r2SCAN+U run on Mn(VO)2(PO4)2·4H2O in I4/m finished: formation energy per atom = -1.9 eV/atom
DFT (r2SCAN) run on La2Ni3IrAs4 in P-4m2 finished: mean atomic volume = 17 A^3/atom
DFT (r2SCAN) run on CaRh2B2 in Fddd finished: Ca 3d partial density of states at the Fermi level per eV per Ca atom = 0.12, Rh 4d partial density of states at the Fermi level per eV per Rh atom = 0.15, B 2p partial density of states at the Fermi level per eV per B atom = 0.14
r2SCAN+rVV10 run on C12H11Br2NO2 in P-1 finished: shear modulus μ = 6.1 GPa, elastic modulus (E) = 15.8 GPa, Poisson ratio (ν) = 0.31, ρ_calc = 2.05 g/cc, bulk modulus under hydrostatic loading = 12.8 GPa, universal elastic anisotropy (A_U) = 2.6